Computed values

Within AM05, scandium nickel gallium silicide (Sc2Ni2GaSi) in No. 12 (remark: doubtful: it includes the strain energy of another functional's geometry) is found to have a ΔH_mix relative to ScNiGa (Imma) and ScNiSi (Imma) of 8.936 meV per atom.
scandium nickel gallium silicide (Sc4Ni4Ga3Si) in No. 10 was studied in r2SCAN+rVV10 (remark: doubtful: it includes the strain energy of another functional's geometry), where its ΔH_mix relative to ScNiGa (Imma) and ScNiSi (Imma) equals 0.526 meV per atom.